Relaxed structures from a DFT study of a Ga vacancy near the interface of HfO2 on GaN(0001)

They can include metastable forms and reference structures, such as a clean host or a free molecule. Learned potentials proposed many of the starting structures, and made any amorphous part.

A periodic cell (Ga74H4Hf36N75O73, charge +4, net moment 1 μB), relaxed in HSE06:
262
Lattice="11.4785 0 0 -0.4415 11.47 0 0.3635 -0.1144 23.3649" pbc="T T T"
N 6.711 0.458 0.077
N 8.938 2.635 0.116
N 5.755 3.429 0.124
N 2.561 4.007 0.129
N 4.884 6.402 0.14
N 1.788 7.035 0.101
N 10.226 7.884 0.09
N 0.943 10.286 0.097
N 0.55 1.621 0.219
N 10.949 4.74 0.157
N 6.965 8.636 0.198
N 7.972 5.675 0.314
N 9.298 10.946 0.319
N 3.647 1.046 0.369
N 4.089 9.405 0.577
Ga 4.352 4.603 0.735
Ga 0.528 8.45 0.652
Ga 8.807 9.089 0.681
Ga 2.688 10.712 0.726
Ga 8.479 0.885 0.777
Ga 10.718 2.939 0.828
Ga 7.533 3.818 0.786
Ga 1.229 5.277 0.759
Ga 9.811 6.124 0.814
Ga 3.49 7.55 0.808
Ga 5.893 10.135 0.758
Ga 5.379 1.674 0.853
Ga 2.217 2.254 0.906
Ga 6.59 6.875 0.989
Ga -0.378 11.42 0.974
N 1.333 5.333 2.741
N 0.487 8.427 2.673
N 8.869 9.155 2.708
Ga 4.06 9.445 2.689
N 8.457 0.792 2.752
N 5.367 1.582 2.808
N 10.664 3.024 2.804
N 7.558 3.843 2.773
N 4.433 4.648 2.798
N 9.756 6.123 2.785
N 3.527 7.621 2.816
N 5.87 10.019 2.788
N 2.678 10.739 2.788
N 2.258 2.299 2.854
N 6.618 6.887 2.915
N -0.397 11.437 2.884
Ga 1.751 7.125 3.314
Ga 10.209 7.913 3.344
Ga 6.702 0.318 3.391
Ga 3.603 1.028 3.382
Ga 0.491 1.77 3.445
Ga 8.89 2.565 3.392
Ga 5.783 3.381 3.393
Ga 2.676 4.101 3.391
Ga 11.067 4.82 3.388
Ga 8.006 5.608 3.42
Ga 7.133 8.694 3.382
Ga 0.951 10.158 3.382
Ga 9.289 10.934 3.379
Ga 4.83 6.422 3.475
N 1.554 7.043 5.258
N 10.211 7.888 5.341
N 6.69 0.273 5.355
N 3.613 1.018 5.353
N 0.498 1.769 5.401
N 8.889 2.549 5.368
N 5.788 3.36 5.367
N 2.713 4.095 5.374
N 11.079 4.813 5.37
N 8.005 5.601 5.384
N 7.155 8.652 5.36
N 0.922 10.16 5.36
N 9.301 10.938 5.353
N 4.811 6.518 5.594
Ga 11.481 0 5.991
Ga 8.489 0.788 6.012
Ga 5.374 1.55 5.986
Ga 2.253 2.32 5.984
Ga 10.649 3.044 6.026
Ga 7.572 3.814 6.009
Ga 1.355 5.29 6.014
Ga 9.793 6.103 6.006
Ga 0.464 8.409 6.021
Ga 8.949 9.162 6.019
Ga 4.447 4.559 6.061
Ga 6.793 6.897 6.066
Ga 6.147 10.03 6.092
Ga 2.461 10.921 6.065
N 4.217 7.59 6.234
N 4.038 7.57 7.486
N 11.549 -0.037 7.938
N 5.399 1.469 7.91
N 2.291 2.246 7.923
N 5.845 9.912 7.936
N 2.723 10.648 7.9
N 8.479 0.711 7.957
N 10.681 3.021 7.996
N 7.6 3.781 7.953
N 4.502 4.501 7.97
N 1.401 5.294 7.97
N 9.813 6.088 7.972
N 6.754 6.853 7.986
N 0.499 8.378 7.964
N 8.904 9.154 7.971
Ga 4.081 9.432 8.508
Ga 6.719 0.237 8.623
Ga 3.644 1.011 8.565
Ga 0.54 1.731 8.608
Ga 8.906 2.486 8.601
Ga 5.843 3.229 8.572
Ga 2.742 4.006 8.598
Ga 8.06 5.551 8.614
Ga 5.034 6.217 8.606
Ga 0.926 10.17 8.599
Ga 11.077 4.789 8.664
Ga 1.527 7.004 8.714
Ga 10.162 7.869 8.668
Ga 7.167 8.637 8.677
Ga 9.364 10.926 8.659
N 4.027 9.357 10.433
N 6.708 0.172 10.534
N 3.658 0.972 10.46
N 5.827 3.224 10.478
N 2.771 4.001 10.506
N 7.996 5.559 10.54
N 4.887 6.328 10.518
N 0.945 10.176 10.499
N 0.575 1.741 10.559
N 8.901 2.456 10.551
N 1.797 7.082 10.575
N 10.199 7.859 10.602
N 7.13 8.651 10.591
N 9.389 10.914 10.604
N 11.118 4.83 10.652
Ga 10.679 2.995 11.092
Ga 7.563 3.756 11.079
Ga 2.724 10.68 11.082
Ga 8.452 0.646 11.194
Ga 5.409 1.464 11.194
Ga 2.374 2.222 11.156
Ga 4.533 4.492 11.151
Ga 1.476 5.219 11.195
Ga 6.689 6.865 11.161
Ga 3.581 7.621 11.175
Ga 0.462 8.447 11.158
Ga 11.586 -0.03 11.275
Ga 9.715 6.095 11.321
Ga 5.771 9.904 11.254
Ga 8.891 9.145 11.364
O 2.516 10.996 12.847
O 10.602 2.773 12.925
O 7.522 3.659 12.926
H 8.877 9.224 12.911
O 5.385 1.238 12.979
O 2.5 2.357 13.022
O 4.803 4.205 12.956
O 2.073 5.263 12.965
O 6.395 6.857 12.971
O 3.398 7.835 13.024
O 0.642 8.604 12.993
O 0.342 0.081 13.122
O 8.312 0.595 13.087
O 9.269 6.231 13.073
O 5.597 9.871 13.081
Hf 8.821 2.452 13.924
Hf 1.546 7.036 13.927
Hf 0.701 1.935 14.012
Hf 6.462 5.076 14.109
Hf 3.916 0.807 14.176
Hf 5.136 8.023 14.175
Hf 1.222 10.201 14.339
Hf 3.382 4.343 14.388
O 4.716 6.018 14.617
Hf 6.873 11.092 14.631
O 11.455 5.978 14.689
O 6.803 9.012 14.946
Hf 9.443 6.182 15.017
O 1.883 0.793 15.148
O 8.942 4.093 15.059
O 1.494 3.416 15.208
O 3.078 10.437 15.153
O 10.454 1.847 15.372
O 2.433 5.927 15.449
O 7.725 1.675 15.491
O 3.977 2.515 15.456
O 1.433 8.296 15.483
O 5.553 0.365 15.555
O 7.439 6.298 15.555
O 6.003 4.08 15.787
O 11.313 10.169 15.786
O 8.53 10.729 15.862
O 4.278 8.357 16.096
O 9.7 7.939 16.213
Hf 0.714 4.957 16.343
Hf 7.834 8.844 16.624
Hf 10.704 0.175 16.682
Hf 6.015 2.2 16.712
O 10 5.263 16.843
Hf 4.179 10.359 16.849
Hf 9.38 3.147 16.91
Hf 2.534 2.197 17.05
Hf 3.001 7.117 17.048
Hf 0.007 8.591 17.147
O 6.226 10.136 17.125
O 4.658 5.864 17.347
O 2.452 4.342 17.359
Hf 6.69 5.443 17.415
O 0.835 1.226 17.54
O 0.744 6.603 17.532
O 7.541 3.424 17.563
O 3.543 0.491 17.706
O 11.382 3.648 17.658
O 6.94 7.478 17.875
O 2.097 8.889 17.875
O 9.805 1.445 18.033
O 4.421 2.789 18.112
O 10.658 10.193 18.181
O 6.117 0.896 18.363
O 8.223 9.55 18.637
Hf 3.851 4.683 18.798
O 8.42 5.747 18.803
Hf 10.395 5.582 18.861
O 4.427 9.849 18.854
O 10.351 7.618 19.13
Hf 6.395 10.534 19.137
Hf 11.522 2.259 19.193
O 5.882 4.79 19.238
O 3.118 6.726 19.154
O 2.125 2.735 19.338
Hf 4.325 1.069 19.618
Hf 7.987 7.571 19.647
O 10.05 3.696 19.652
Hf 2.867 8.954 19.739
Hf 9.655 10.454 19.934
O 11.38 0.562 20.309
O 2.343 10.753 20.336
O 8.366 0.127 20.402
O 6.464 8.858 20.382
O 5.725 0.002 20.742
O 5.536 2.452 20.716
O 1.33 5.118 20.756
O 1.339 7.904 20.81
O 3.9 4.688 20.95
O 9.033 8.742 21.009
Hf 6.16 4.335 21.135
O 10.053 5.88 21.077
O 6.908 6.414 21.16
O 11.17 9.856 21.227
O 11.674 2.839 21.302
O 7.926 3.356 21.289
Hf 2.633 6.439 21.34
Hf 10.83 7.82 21.277
O 3.992 8.021 21.268
Hf 7.105 1.289 21.448
O 2.942 1.478 21.353
Hf 2.14 3.343 21.411
Hf 1.413 -0.033 21.581
Hf 9.991 3.912 21.668
Hf 5.869 7.92 21.979
H 3.93 1.063 22.717
H 8.231 5.783 22.686
H 9.771 10.844 22.674

A periodic cell (Ga74H4Hf36N75O73, charge +3), relaxed in HSE06:
262
Lattice="11.4785 0 0 -0.4415 11.47 0 0.3635 -0.1144 23.3649" pbc="T T T"
N 6.712 0.458 0.077
N 8.939 2.634 0.112
N 5.755 3.426 0.124
N 2.56 4.005 0.129
N 4.883 6.397 0.13
N 1.786 7.031 0.092
N 10.228 7.883 0.092
N 0.944 10.281 0.093
N 0.552 1.618 0.212
N 10.951 4.739 0.15
N 6.968 8.635 0.2
N 7.973 5.673 0.315
N 9.299 10.944 0.321
N 3.649 1.042 0.368
N 4.096 9.396 0.554
Ga 4.353 4.601 0.747
Ga 0.531 8.442 0.68
Ga 8.809 9.086 0.696
Ga 2.693 10.704 0.725
Ga 8.481 0.883 0.782
Ga 10.72 2.939 0.833
Ga 7.533 3.817 0.792
Ga 1.232 5.28 0.782
Ga 9.813 6.122 0.824
Ga 3.483 7.537 0.827
Ga 5.894 10.132 0.764
Ga 5.379 1.671 0.86
Ga 2.218 2.251 0.911
Ga 6.588 6.873 0.993
Ga -0.374 11.416 0.977
N 1.337 5.337 2.743
N 0.496 8.419 2.678
N 8.872 9.151 2.711
Ga 4.058 9.433 2.695
N 8.456 0.79 2.753
N 5.367 1.581 2.812
N 10.664 3.023 2.802
N 7.558 3.841 2.774
N 4.434 4.65 2.799
N 9.758 6.12 2.786
N 3.527 7.615 2.8
N 5.869 10.017 2.786
N 2.681 10.734 2.779
N 2.258 2.295 2.854
N 6.617 6.884 2.916
N -0.396 11.436 2.882
Ga 6.7 0.316 3.396
Ga 3.6 1.022 3.386
Ga 8.892 2.564 3.399
Ga 5.78 3.383 3.401
Ga 2.671 4.105 3.4
Ga 11.077 4.822 3.406
Ga 8.009 5.608 3.425
Ga 1.754 7.125 3.44
Ga 10.221 7.909 3.363
Ga 7.135 8.69 3.388
Ga 0.952 10.147 3.39
Ga 9.291 10.93 3.383
Ga 0.49 1.768 3.451
Ga 4.822 6.431 3.491
N 1.717 7.088 5.319
N 10.2 7.894 5.346
N 6.682 0.268 5.358
N 3.607 1.011 5.355
N 0.493 1.762 5.403
N 8.883 2.543 5.371
N 5.783 3.362 5.371
N 2.705 4.093 5.374
N 11.074 4.797 5.375
N 8.005 5.599 5.386
N 7.153 8.654 5.362
N 0.91 10.156 5.359
N 9.295 10.939 5.355
N 4.83 6.525 5.604
Ga 11.483 -0.014 5.988
Ga 8.484 0.784 6.012
Ga 5.366 1.551 5.985
Ga 2.245 2.328 5.981
Ga 10.65 3.048 6.025
Ga 7.57 3.815 6.008
Ga 1.367 5.384 5.967
Ga 9.805 6.104 5.996
Ga 0.526 8.333 5.977
Ga 8.954 9.157 6.019
Ga 4.432 4.575 6.055
Ga 6.793 6.896 6.065
Ga 6.134 10.02 6.091
Ga 2.452 10.906 6.058
N 4.254 7.615 6.248
N 4.061 7.582 7.498
N 11.547 -0.038 7.939
N 5.397 1.468 7.911
N 2.289 2.243 7.923
N 5.85 9.916 7.94
N 2.725 10.645 7.898
N 8.477 0.711 7.96
N 10.677 3.016 8
N 7.598 3.78 7.956
N 4.5 4.501 7.969
N 1.396 5.289 7.963
N 9.813 6.086 7.97
N 6.759 6.85 7.991
N 0.492 8.375 7.958
N 8.902 9.155 7.974
Ga 4.083 9.422 8.498
Ga 6.717 0.237 8.619
Ga 3.64 1.006 8.557
Ga 0.538 1.728 8.601
Ga 8.905 2.487 8.598
Ga 5.839 3.23 8.566
Ga 2.732 4.011 8.582
Ga 11.085 4.791 8.647
Ga 8.065 5.551 8.61
Ga 5.033 6.217 8.599
Ga 0.923 10.158 8.583
Ga 1.536 7.004 8.684
Ga 10.171 7.868 8.653
Ga 7.169 8.635 8.674
Ga 9.364 10.923 8.654
N 4.028 9.358 10.432
N 6.706 0.173 10.535
N 3.656 0.973 10.458
N 5.827 3.224 10.477
N 2.77 4.001 10.499
N 7.996 5.558 10.542
N 4.888 6.327 10.518
N 0.945 10.176 10.491
N 0.574 1.741 10.559
N 8.899 2.456 10.554
N 11.116 4.83 10.648
N 1.8 7.083 10.562
N 10.197 7.859 10.598
N 7.129 8.651 10.592
N 9.388 10.914 10.604
Ga 2.373 2.225 11.147
Ga 10.679 2.997 11.085
Ga 7.561 3.756 11.076
Ga 4.531 4.492 11.14
Ga 0.465 8.443 11.142
Ga 2.722 10.679 11.074
Ga 8.452 0.645 11.189
Ga 5.407 1.464 11.19
Ga 1.474 5.224 11.177
Ga 6.688 6.864 11.157
Ga 3.578 7.621 11.166
Ga 5.77 9.903 11.249
Ga 11.587 -0.032 11.266
Ga 9.716 6.096 11.315
Ga 8.893 9.142 11.358
O 2.517 10.995 12.844
O 10.6 2.771 12.922
O 7.519 3.66 12.929
H 8.875 9.225 12.907
O 5.382 1.24 12.977
O 2.499 2.361 13.02
O 4.798 4.206 12.951
O 2.066 5.263 12.957
O 6.395 6.859 12.972
O 3.397 7.834 13.021
O 0.643 8.604 12.984
O 0.342 0.078 13.117
O 8.311 0.594 13.087
O 9.272 6.233 13.072
O 5.599 9.872 13.081
Hf 8.819 2.452 13.919
Hf 1.542 7.035 13.918
Hf 0.698 1.933 14.005
Hf 6.451 5.076 14.106
Hf 3.913 0.807 14.174
Hf 5.134 8.024 14.17
Hf 1.22 10.199 14.332
Hf 3.369 4.34 14.374
O 4.709 6.017 14.613
Hf 6.87 11.091 14.627
O 11.451 5.98 14.691
Hf 9.439 6.181 15.015
O 6.8 9.012 14.951
O 1.88 0.792 15.143
O 8.956 4.089 15.059
O 1.488 3.416 15.206
O 3.075 10.438 15.153
O 10.454 1.842 15.368
O 2.428 5.924 15.443
O 7.722 1.676 15.488
O 3.972 2.517 15.454
O 1.43 8.295 15.476
O 5.551 0.365 15.553
O 7.436 6.291 15.554
O 6.006 4.078 15.787
O 11.312 10.169 15.783
O 8.527 10.731 15.862
O 4.277 8.357 16.093
O 9.695 7.941 16.212
Hf 0.71 4.957 16.342
Hf 7.832 8.85 16.63
Hf 10.706 0.177 16.681
Hf 6.013 2.201 16.711
O 9.996 5.266 16.849
Hf 9.382 3.147 16.91
Hf 4.176 10.36 16.851
Hf 2.999 7.114 17.042
Hf 2.533 2.202 17.052
Hf 0.004 8.591 17.145
O 6.221 10.137 17.13
O 4.658 5.862 17.342
O 2.446 4.348 17.362
Hf 6.688 5.443 17.419
O 0.836 1.223 17.54
O 0.743 6.606 17.527
O 7.542 3.425 17.564
O 3.544 0.496 17.705
O 11.381 3.641 17.651
O 6.94 7.479 17.876
O 2.094 8.893 17.867
O 9.806 1.444 18.032
O 4.422 2.797 18.11
O 10.653 10.192 18.18
O 6.116 0.9 18.362
O 8.215 9.556 18.642
Hf 3.846 4.692 18.803
O 8.415 5.75 18.812
Hf 10.389 5.589 18.867
O 4.422 9.847 18.854
O 3.116 6.729 19.141
O 10.35 7.623 19.128
Hf 6.387 10.538 19.145
Hf 11.526 2.261 19.196
O 5.878 4.799 19.243
O 2.13 2.727 19.333
Hf 4.322 1.085 19.62
O 10.055 3.699 19.654
Hf 7.976 7.575 19.657
Hf 2.86 8.951 19.736
Hf 9.653 10.458 19.935
O 11.379 0.564 20.309
O 2.34 10.749 20.34
O 8.362 0.133 20.407
O 6.457 8.863 20.393
O 5.721 0.013 20.742
O 5.536 2.462 20.715
O 1.343 5.112 20.742
O 1.333 7.897 20.804
O 3.901 4.692 20.955
O 9.032 8.745 21.009
Hf 6.157 4.348 21.146
O 10.057 5.884 21.077
O 6.904 6.423 21.164
O 11.168 9.859 21.225
O 2.944 1.481 21.349
O 11.677 2.842 21.3
O 7.923 3.366 21.291
Hf 10.828 7.825 21.29
O 3.986 8.017 21.255
Hf 2.141 3.345 21.427
Hf 2.628 6.441 21.354
Hf 7.102 1.299 21.455
Hf 1.414 -0.035 21.589
Hf 9.995 3.914 21.677
Hf 5.854 7.928 21.998
H 3.936 1.06 22.717
H 8.232 5.783 22.687
H 9.769 10.838 22.676

A periodic cell (Ga74H4Hf36N75O73, charge +2, net moment 1 μB), relaxed in HSE06:
262
Lattice="11.4785 0 0 -0.4415 11.47 0 0.3635 -0.1144 23.3649" pbc="T T T"
N 6.702 0.455 0.083
N 8.925 2.627 0.114
N 5.746 3.423 0.127
N 2.552 4 0.128
N 4.87 6.394 0.128
N 1.776 7.027 0.093
N 10.215 7.878 0.093
N 0.934 10.277 0.091
N 0.543 1.613 0.21
N 10.935 4.732 0.152
N 6.955 8.629 0.204
N 7.955 5.672 0.325
N 9.287 10.94 0.324
N 3.64 1.038 0.365
N 4.086 9.388 0.549
Ga 0.518 8.439 0.685
Ga 8.796 9.081 0.705
Ga 2.684 10.699 0.727
Ga 8.468 0.878 0.796
Ga 10.708 2.932 0.84
Ga 7.522 3.815 0.805
Ga 4.344 4.6 0.76
Ga 1.219 5.273 0.783
Ga 9.797 6.118 0.831
Ga 3.473 7.53 0.838
Ga 5.882 10.127 0.774
Ga 5.369 1.668 0.869
Ga 2.209 2.245 0.914
Ga 6.568 6.87 1.011
Ga -0.384 11.412 0.979
N 1.321 5.328 2.737
N 0.481 8.419 2.675
N 8.855 9.148 2.713
Ga 4.045 9.428 2.704
N 8.441 0.785 2.763
N 5.357 1.58 2.817
N 10.649 3.016 2.802
N 7.545 3.839 2.782
N 4.422 4.655 2.805
N 9.74 6.117 2.788
N 3.51 7.612 2.805
N 5.854 10.013 2.788
N 2.671 10.732 2.772
N 2.247 2.289 2.851
N 6.591 6.882 2.93
N 11.071 11.432 2.881
Ga 6.685 0.308 3.414
Ga 3.59 1.018 3.395
Ga 8.877 2.56 3.412
Ga 5.766 3.385 3.416
Ga 2.66 4.1 3.407
Ga 11.061 4.818 3.411
Ga 7.99 5.61 3.444
Ga 1.733 7.117 3.441
Ga 10.207 7.907 3.37
Ga 7.121 8.686 3.407
Ga 0.944 10.145 3.395
Ga 9.28 10.925 3.394
Ga 0.479 1.764 3.457
Ga 4.795 6.436 3.546
N 1.665 7.066 5.306
N 10.182 7.896 5.342
N 6.661 0.247 5.373
N 3.602 1 5.357
N 0.484 1.76 5.404
N 8.864 2.534 5.379
N 5.765 3.371 5.381
N 2.694 4.079 5.369
N 11.046 4.787 5.369
N 7.981 5.608 5.397
N 7.14 8.652 5.37
N 0.915 10.158 5.355
N 9.29 10.935 5.359
N 4.799 6.551 5.66
Ga 11.482 -0.018 5.99
Ga 8.467 0.77 6.022
Ga 5.359 1.554 5.993
Ga 2.242 2.318 5.985
Ga 10.637 3.042 6.034
Ga 7.558 3.821 6.016
Ga 1.346 5.361 5.966
Ga 9.786 6.106 5.997
Ga 0.509 8.336 5.979
Ga 8.935 9.152 6.03
Ga 4.411 4.612 6.064
Ga 6.727 6.897 6.077
Ga 6.081 9.983 6.111
Ga 2.466 10.885 6.073
N 4.164 7.667 6.306
N 3.806 7.54 7.689
N 11.559 -0.035 7.937
N 5.407 1.477 7.918
N 2.302 2.237 7.923
N 1.411 5.292 7.943
N 0.533 8.368 7.942
N 2.755 10.641 7.909
N 8.484 0.712 7.968
N 10.689 3.029 8.004
N 7.606 3.787 7.962
N 4.514 4.526 7.978
N 9.816 6.089 7.963
N 6.753 6.86 8.008
N 8.927 9.146 7.981
N 5.856 9.906 7.967
Ga 1.872 7.079 8.456
Ga 4.093 9.363 8.525
Ga 6.719 0.232 8.622
Ga 3.653 1 8.56
Ga 0.547 1.736 8.597
Ga 8.917 2.496 8.597
Ga 5.842 3.248 8.565
Ga 2.741 4.02 8.559
Ga 11.127 4.831 8.629
Ga 8.067 5.568 8.607
Ga 5.01 6.275 8.614
Ga 10.24 7.859 8.635
Ga 0.944 10.15 8.563
Ga 9.377 10.918 8.648
Ga 7.192 8.632 8.684
N 6.725 0.182 10.542
N 3.673 0.987 10.466
N 5.846 3.228 10.48
N 2.789 4.01 10.483
N 8.019 5.566 10.545
N 4.92 6.332 10.55
N 1.873 7.104 10.458
N 4.057 9.377 10.47
N 0.971 10.186 10.475
N 0.59 1.748 10.558
N 8.919 2.466 10.557
N 11.14 4.845 10.635
N 10.233 7.864 10.584
N 7.157 8.656 10.609
N 9.408 10.919 10.599
Ga 2.387 2.246 11.136
Ga 10.703 3.018 11.073
Ga 7.58 3.767 11.07
Ga 4.547 4.5 11.126
Ga 1.505 5.281 11.095
Ga 0.53 8.417 11.064
Ga 2.742 10.689 11.068
Ga 11.61 -0.035 11.246
Ga 8.475 0.651 11.176
Ga 5.425 1.471 11.194
Ga 6.712 6.867 11.167
Ga 3.599 7.628 11.168
Ga 9.747 6.108 11.297
Ga 5.795 9.911 11.254
Ga 8.934 9.141 11.351
O 2.526 11.016 12.842
O 10.609 2.777 12.915
O 7.525 3.667 12.93
O 4.799 4.193 12.945
O 2.064 5.284 12.917
O 0.682 8.603 12.934
H 8.919 9.231 12.902
O 5.402 1.236 12.989
O 2.506 2.39 13.02
O 6.416 6.857 12.992
O 3.411 7.841 13.035
O 0.354 0.078 13.107
O 8.328 0.591 13.081
O 9.301 6.247 13.06
O 5.63 9.886 13.097
Hf 8.826 2.452 13.902
Hf 1.54 7.038 13.894
Hf 0.703 1.93 13.99
Hf 6.43 5.064 14.105
Hf 3.924 0.808 14.178
Hf 5.142 8.013 14.172
Hf 3.334 4.333 14.328
Hf 1.229 10.197 14.302
O 4.699 6.004 14.609
Hf 6.863 11.088 14.599
O 11.451 5.987 14.692
Hf 9.435 6.181 14.998
O 6.801 9.011 14.965
O 1.892 0.801 15.137
O 8.993 4.084 15.05
O 3.077 10.435 15.149
O 1.478 3.418 15.202
O 10.461 1.83 15.358
O 3.974 2.523 15.447
O 2.422 5.92 15.425
O 7.722 1.684 15.474
O 1.419 8.302 15.452
O 5.557 0.355 15.563
O 7.438 6.271 15.552
O 6.022 4.072 15.802
O 11.317 10.181 15.76
O 8.52 10.738 15.868
O 4.279 8.345 16.093
O 9.698 7.948 16.201
Hf 0.705 4.965 16.337
Hf 7.837 8.864 16.636
Hf 10.709 0.178 16.672
Hf 6.025 2.195 16.709
Hf 9.389 3.146 16.896
O 9.988 5.278 16.854
Hf 4.166 10.343 16.854
Hf 2.538 2.205 17.038
Hf 3.004 7.093 17.034
Hf 0.011 8.595 17.107
O 6.207 10.118 17.155
O 4.665 5.857 17.347
O 2.444 4.358 17.358
Hf 6.695 5.434 17.42
O 0.841 1.227 17.535
O 0.75 6.62 17.514
O 7.557 3.418 17.569
O 11.374 3.645 17.647
O 3.545 0.496 17.7
O 2.121 8.895 17.843
O 6.956 7.473 17.872
O 9.811 1.443 18.025
O 4.419 2.792 18.106
O 10.656 10.182 18.166
O 6.127 0.906 18.372
O 8.214 9.559 18.65
Hf 3.844 4.682 18.805
O 8.402 5.735 18.829
Hf 10.372 5.582 18.87
O 4.41 9.875 18.873
O 3.109 6.72 19.137
O 10.329 7.609 19.139
Hf 11.529 2.264 19.192
O 5.875 4.787 19.246
Hf 6.386 10.537 19.157
O 2.123 2.751 19.332
Hf 4.33 1.071 19.616
O 10.058 3.695 19.661
Hf 7.972 7.57 19.663
Hf 2.852 8.94 19.728
Hf 9.656 10.455 19.929
O 11.383 0.56 20.297
O 2.327 10.733 20.344
O 8.367 0.133 20.417
O 6.45 8.856 20.394
O 5.531 2.457 20.721
O 5.724 0.012 20.754
O 1.329 5.112 20.765
O 1.326 7.891 20.799
O 3.893 4.691 20.954
O 9.026 8.746 21.012
O 10.044 5.878 21.087
Hf 6.15 4.345 21.153
O 6.894 6.42 21.168
O 3.979 8.013 21.248
O 11.163 9.855 21.222
O 2.937 1.474 21.334
O 11.674 2.832 21.302
O 7.918 3.367 21.292
Hf 10.819 7.819 21.293
Hf 2.137 3.342 21.429
Hf 2.622 6.439 21.363
Hf 7.104 1.3 21.466
Hf 1.408 -0.039 21.591
Hf 9.993 3.909 21.685
Hf 5.844 7.924 22.007
H 3.934 1.057 22.714
H 8.213 5.781 22.697
H 9.748 10.836 22.679
